Within r2SCAN meta-GGA, AlSnTaO6 (P42nm) is found to have a net moment of 0.0 μB per atom.
MgSiSe3 (Cmc21) was studied in the study of doping limits (r2SCAN+rVV10, against HSE06's band edges), where its p-type doping limit above the valence-band top equals -0.01 eV, its n-type doping limit below the conduction-band bottom equals 0.10 eV and its lower doping limit equals -0.01 eV.